First-principles data

## Be (beryllium) [P6₃/mmc], +1.8% shear deformation between [0001] and [112̄0]
r2SCAN results
D(E) averaged from about 0.2 eV below to about 0.2 eV above E_F: 0.066 states/eV per atom
intraband plasma frequency ω_p (isotropic average): 5.972 eV
directionally averaged resistivity–mean free path product: 18.71 10⁻¹⁶ Ω m²
strain energy E_s: 1.442 meV per atom
shear stress σ_s: 3.244 GPa

## Zr₄N (zirconium nitride) [Cmmm]
PBEsol results
D(E) averaged from about 0.2 eV below to about 0.2 eV above E_F: 0.732 states/eV per atom
intraband plasma frequency ω_p (isotropic average): 2.860 eV
directionally averaged resistivity–mean free path product: 19.94 10⁻¹⁶ Ω m²

## ε-tantalum(III) nitride [P6̄2m], (0001) biaxial strain, ε_∥ = +1.6%, ε_⊥ = 0
PBEsol results
D(E) averaged from about 0.2 eV below to about 0.2 eV above E_F: 0.101 states/eV per atom
strain energy E_s: 13.62 meV per atom
average in-plane normal stress (+ tensile, − compressive): 11.74 GPa

## La₂ZnSi (lanthanum zinc silicide) [Amm2]
HSE06 results
D(E) averaged from about 0.2 eV below to about 0.2 eV above E_F: 0.649 states/eV per atom
avg. Fermi velocity v_F: 2.580 10⁵ m/s

## In₄N₂PAs [P3m1]
PBEsol results
D(E) averaged from about 0.2 eV below to about 0.2 eV above E_F: 0.114 states/eV per atom

## CaLaCd2 [Fm-3m], on the lattice of CaLaRh2
r²SCAN+rVV10 results
D(E) averaged from about 0.2 eV below to about 0.2 eV above E_F: 0.519 states/eV per atom
avg. Fermi velocity v_F: 5.919 10⁵ m/s

## ZrSnNi4 [F-43m], at 2.5 GPa
HSE12s results
D(E) averaged from about 0.2 eV below to about 0.2 eV above E_F: 0.811 states/eV per atom

## Nb-Zn-Pt compound NbZnPt₂ [P4/mmm]
LDA (VWN) results
D(E) averaged from about 0.2 eV below to about 0.2 eV above E_F: 0.822 states/eV per atom
avg. Fermi velocity v_F: 3.212 10⁵ m/s

## Co-Al compound CoAl₄ [I4/mmm]
MS-B86bl results
D(E) averaged from about 0.2 eV below to about 0.2 eV above E_F: 0.402 states/eV per atom

## V-Rh compound VRh [P2/m], +1% biaxial strain parallel to (001)
PBEsol results
D(E) averaged from about 0.2 eV below to about 0.2 eV above E_F: 0.757 states/eV per atom
strain energy E_s: 3.854 meV per atom
average in-plane normal stress (+ tensile, − compressive): 4.448 GPa

## Hf-In compound HfIn₅ [Cmmm]
HSE06 results
D(E) averaged from about 0.2 eV below to about 0.2 eV above E_F: 0.441 states/eV per atom

## La-Zr-Ir compound LaZr₂Ir₂ [I4/mmm], pressurized to 3 GPa
PBEsol results
D(E) averaged from about 0.2 eV below to about 0.2 eV above E_F: 0.704 states/eV per atom